First-principles data

At the r2SCAN level, ordered Y$_{2}$HfAs$_{2.5}$P$_{0.5}$ [Cm] (under uniaxial strain of -1.2% in the [010] direction) shows a unit-cell edge length a of 20.90 Å, a cell parameter along the b axis of 3.927 Å, a lattice constant c of 6.901 Å, a theoretical density of 6.958 g/cm3, a mean nearest-neighbour distance of 2.771 Å and a minimum first-shell distance around Y of 2.828 Å.